First-principles data

Compound; Space group; System; Functional; Remark; Surface energy γ [J m-2]; measured
RuAl2 (100); I4/mmm; 6.2 Å thick; PET-OMAD-S (machine-learned potential); -; 2.49; -
ScInN2 (001); I41/amd; 6.8 Å thick; optB86b-vdW; doubtful: it includes the strain energy of another functional's geometry; 1.22; -
L10 FePd; P4/mmm; (110) surface, 5.7 Å film; MEAM (force field); -; 2.07; -
LaAuO2 (11-20); R-3m; 3.9 Å thick; PBEsol+D3; -; 1.01; -
chalcopyrite CuInSe2; I-42d; (110) surface, 8.2 Å film; LDA; -; 0.55; -
Ga3Al2As5 (010); Cm; 4.0 Å thick; PBEsol; -; 0.61; -
zinc-blende InSb (110); F-43m; 7.0 Å thick; revPBE; doubtful: it includes the strain energy of another functional's geometry; 0.31; -
InAlO3 (11-20); R3c; 5.2 Å thick; vdW-DF; doubtful: it includes the strain energy of another functional's geometry; 1.12; -
IrPtSi2; P21/m; (010) surface, 5.3 Å film; PET-MAD-S 1.6 (machine-learned potential); -; 1.96; -
Hg5S2Se2Te (100); Imm2; 4.3 Å thick; PET-OMat-S (machine-learned potential); -; 0.08; -
Cd3S2Te (11-20); P-3m1; 6.0 Å thick; MACE-MPA-0 (machine-learned potential); -; 0.44; -
ZnSiSe3 (11-20); R3c; 12.9 Å thick; PBE; doubtful: the cells may differ in a second way, such as a distortion that only some of them made, so their differences needn't come from the stated change; -0.67; -
epsilon-Au3In (100); -; 9.4 Å thick; LDA; doubtful: it includes the strain energy of another functional's geometry; 1.07; -
InAlPAs (11-20); P3m1; 6.1 Å thick; PBE+D3; doubtful: it includes the strain energy of another functional's geometry; 0.71; -
cubic BAs (110); -; 10.2 Å thick; PBEsol; doubtful: it includes the strain energy of another functional's geometry; 1.67; -
2H-ZnSe (10-10); -; 7.0 Å thick; PBEsol; doubtful: it includes the strain energy of another functional's geometry; 0.35; ZnSe (F-43m): surface energy 0.6 J/m² ((110) face, fracture energy, fracture experiments)